Simulation summary

free-standing (100) slab of monoclinic (P21/c) HfO₂ with 6 cation layers, with 1 NH3 taken up on each face per 27 Å² cell by r2SCAN+rVV10 (remark: the same calculation in HSE06 missed its lab check; sensitive to the arrangement of H; the k-mesh can miss a band edge) -> ionisation energy (from the bulk band edge, mean of both faces) 5.85 eV
CO adsorption on Si(100)-2×1 with a single F on each atom of every dimer, coverage 0.85 per nm², intact by rev-vdW-DF2//r2SCAN+rVV10 (remark: not checked against measurements; at best metastable, as a reacted form is lower in r2SCAN+rVV10) -> adsorption energy (negative if bound) -0.21 eV
bare tungsten(110), tetrakis(dimethylamido)molybdenum adsorbed on a full inhibitor layer of aniline (bound by aniline → C6H6N* + ½ H2; 2.0 per nm²), less one molecule per cell,, 1.48 nm² cell by transition-state theory on optB88-vdW//r2SCAN+rVV10 (remark: not checked against measurements; with estimated vibrations) -> Arrhenius activation energy of molecular desorption (250 °C) 2.41 eV, log10 of the rate constant of molecular desorption in s⁻¹ (150 °C) -5.6, log10 of the rate constant of molecular desorption in s⁻¹ (250 °C) -0.1, log10 of the rate constant of molecular desorption in s⁻¹ (350 °C) 3.6
CHCHCCH/Cu(111) by rev-vdW-DF2 (remark: this method missed its lab check) -> formation energy (against CH4(g) and H2(g)) 6.24 eV
a shorted capacitor of polar (Pca21) HfO2 (001) between O-ended RuO2(100) electrodes, 8 cation planes thick, rutile RuO2 strained to fit the film, abrupt single-domain model, polarization counted from cubic fluorite by RPBE on r2SCAN+rVV10 geometries (remark: the same calculation in r2SCAN+rVV10 missed its lab check; an electrode reconstructed; sensitive to spin; includes any change in the interface's bonding) -> change in the electron barrier on polarization switching (pointing away from the electrode minus toward it) 1.57 eV
NH₃-promoted Si–N hydrolysis of the silicon nitride model cluster Si(NHSiH₃)₃-NH₂ in water, 3 further explicit waters, etchant at 1 mol/L, associative path by ωB97M-V/SMD//B3LYP-D4 (remark: this method missed its lab check) -> electronic energy of the reactant complex relative to the separated reactants -42.3 kJ/mol, electronic energy of the first transition state relative to the separated reactants (Si-O forms and H transfer) -4.1 kJ/mol, electronic energy of the first intermediate relative to the separated reactants (adduct) -25.6 kJ/mol, electronic energy of the second transition state relative to the separated reactants (H transfer) -3.2 kJ/mol, electronic energy of the second intermediate relative to the separated reactants (adduct) -68.6 kJ/mol, electronic energy of the third transition state relative to the separated reactants (Si-N breaks) -61.4 kJ/mol
low-density a-InGaZnO₄ (ρ = 5.24 g/cm³), Ga atom (with a share of the trapped electrons; neighbours O at 1.88, 1.90 and 1.96 Å; nearest metal Zn at 2.51 Å; 1.62 Å from the defect) at an O vacancy (charge 0; the missing O was bonded to 2 In, 1 Ga and 1 Zn; nearest metals Ga at 1.6 Å, Zn at 1.7 Å, In at 2.5 Å, In at 3.2 Å and Ga at 3.8 Å) by r2SCAN meta-GGA (remark: not checked against measurements; a learned potential made the glass; with the core hole its sign may differ) -> initial-state Ga 1s binding-energy shift (relative to its element's mean in the defect-free film) -0.25 eV, initial-state Ga 1s binding-energy shift (relative to the same atom without the defect) -0.32 eV
Al₃Sc (L12, Cu3Au structure type), Σ5 (310)[001] symmetric tilt GB, P on Sc site, substituting for Sc 1.5 Å from the boundary plane, one solute atom per 1.06 nm² by r2SCAN meta-GGA (remark: not checked against measurements; the solute relaxes over 1 Å off that site) -> segregation energy from a substitutional site in bulk Al3Sc (negative if bound) -1.57 eV
gas-phase reaction CrO2(OiPr)2 → CrO2(OH)(OiPr) + propene by transition-state theory on r2SCAN-D4//PBE0-D3(BJ) (remark: not checked against measurements) -> log10 of the high-pressure rate constant in s⁻¹ (200 °C) -8.3, log10 of the high-pressure rate constant in s⁻¹ (300 °C) -4.4, log10 of the high-pressure rate constant in s⁻¹ (400 °C) -1.7
α-Al₂O₃(0001), hydroxylated, 15.3 bridging OH groups/nm², reaction O-H* + BCl3 → O-BCl2* + HCl (first ligand exchange), 1.37 nm² cell by transition-state theory on RPBE//r2SCAN+rVV10 (remark: r2SCAN+rVV10 missed its lab check on barriers; the products lie above the transition state) -> log10 of the rate constant of crossing the barrier in s⁻¹ (from the adsorbed state, 100 °C) 9.0, log10 of the rate constant of crossing the barrier in s⁻¹ (from the adsorbed state, 200 °C) 9.8, log10 of the rate constant of crossing the barrier in s⁻¹ (from the adsorbed state, 300 °C) 10.3, log10 of the rate constant of crossing the barrier in s⁻¹ (from the adsorbed state, 400 °C) 10.7
aqueous cleavage of the Si-Si bond of Si(BH3⁻)(SiH3)(OH)-SiH3 (a cluster model of silicon with boron) by HF2⁻, 3 further explicit waters, etchant at 1 mol/L, direct path with no adduct by r2SCAN-D4/SMD//B3LYP-D4 (remark: this method missed its lab check; continuum solvation is poor at so high a charge) -> Gibbs energy of the reactant complex relative to the separated reactants (25 °C) 17.6 kJ/mol, Gibbs energy of the first transition state relative to the separated reactants (Si-F forms and Si-Si breaks, 25 °C) 88.4 kJ/mol, Gibbs energy of the intermediate relative to the separated reactants (with the bond broken and a new group on the center, 25 °C) 57.0 kJ/mol, Gibbs energy of the second transition state relative to the separated reactants (3 H transfers, 25 °C) 50.0 kJ/mol, Gibbs energy of the product complex relative to the separated reactants (25 °C) -66.9 kJ/mol
single Cu atom on free-standing ML 1H-WSe₂ with an in-plane Se divacancy, both vacancies in the top face at adjacent sites, at the transition state for passing through by r2SCAN+rVV10 -> deformation energy of the sheet 3.98 eV